First-principles data

According to r2SCAN meta-GGA, Y6RuGa2 in P-62m has a ΔHf of -0.4 eV per atom.
At the r2SCAN meta-GGA level, GaLa8Ge2 in C2/m shows a ΔHf of -0.5 eV per atom.
According to r2SCAN+rVV10, C8H23AgN2O5 in P-1 has a ΔHf of -0.5 eV per atom.
According to r2SCAN+U, TaCoBaO5 in C2/c has a ΔHf of -2.6 eV per atom.
At the r2SCAN meta-GGA level, Li8TiO6 in P63cm shows a ΔHf of -2.3 eV per atom.
At the r2SCAN meta-GGA level, Li2SiAs2 in Ibam shows a ΔHf of -0.5 eV per atom.
According to r2SCAN meta-GGA, Pt6Ni3LaCa2 in R-3m has a ΔHf of -0.8 eV per atom.
At the r2SCAN meta-GGA level, Co5Mn in Cmmm shows a ΔHf of 0.0 eV per atom.
According to r2SCAN meta-GGA, Y4Ni3Pt in Pmm2 has a ΔHf of -0.6 eV per atom.
At the r2SCAN meta-GGA level, Cu2ZnTeO6 in C2/c shows a ΔHf of -1.0 eV per atom.
At the r2SCAN+rVV10 level, LaAgCsBr5 in C2/c shows a ΔHf of -1.7 eV per atom.
At the r2SCAN meta-GGA level, SrAl2Ge2 in Pnma shows a ΔHf of -0.4 eV per atom.
At the r2SCAN+rVV10 level, C20H14S2 in P2_1/c shows a ΔHf of 0.0 eV per atom.
According to r2SCAN meta-GGA, Hf4AgIn3 in I4/mmm has a ΔHf of -0.2 eV per atom.
According to r2SCAN meta-GGA, In3NiSc8 in P6_3mc has a ΔHf of -0.5 eV per atom.
According to r2SCAN meta-GGA, Ru2BiBa3O9 in P-3m1 has a ΔHf of -2.0 eV per atom.
According to r2SCAN meta-GGA, InPd14Te in P4/mmm has a ΔHf of -0.2 eV per atom.
According to r2SCAN meta-GGA, Ir6YGe3Si in P-6m2 has a ΔHf of -0.7 eV per atom.
According to r2SCAN+rVV10, C5H5BrN2 in P21/c has a ΔHf of 0.0 eV per atom.
At the r2SCAN meta-GGA level, copper selenate (CuSeO4) in C222_1 shows a ΔHf of -0.6 eV per atom. Experimentally, CuSeO4 (phase not stated) has a formation enthalpy of -114.36 kcal/mol (298 K).
At the r2SCAN meta-GGA level, Pd3AgSe6 in R3 shows a ΔHf of -0.2 eV per atom.
At the r2SCAN meta-GGA level, GaCoMo in F-43m shows a ΔHf of -0.1 eV per atom.
At the r2SCAN+rVV10 level, BPI3Br3 in Pnma shows a ΔHf of -0.4 eV per atom.
According to r2SCAN+rVV10, ZrCeSe4 in C2/m has a ΔHf of -1.6 eV per atom.
At the r2SCAN meta-GGA level, Ta2NbIr3 in Imma shows a ΔHf of -0.6 eV per atom.
At the r2SCAN meta-GGA level, SnCo2P in Pmmn shows a ΔHf of -0.3 eV per atom.
According to r2SCAN meta-GGA, Ga5InAg in P4/mmm has a ΔHf of 0.1 eV per atom.
According to r2SCAN meta-GGA, In2Ir3Ti2 in R-3m has a ΔHf of -0.7 eV per atom.
At the r2SCAN+rVV10 level, Pt2OsLa6Cl3 in C2/m shows a ΔHf of -1.5 eV per atom.
According to r2SCAN meta-GGA, CuSnS2O8 in P-1 has a ΔHf of -1.3 eV per atom.
According to r2SCAN meta-GGA, PtRuScY in F-43m has a ΔHf of -0.9 eV per atom.
At the r2SCAN meta-GGA level, Sn3Au4CaSr2 in P-4m2 shows a ΔHf of -0.7 eV per atom.